Computed values

tetragonal O₃W (space group P4/ncc) by DFT (r2SCAN) → energy difference ΔE with respect to the P-421m phase -0.11 meV atom⁻¹
Se₃W (space group Pm-3m) by GFN1-xTB (tight binding) (remark: doubtful) → energy difference ΔE with respect to the P-421m phase 58.06 meV atom⁻¹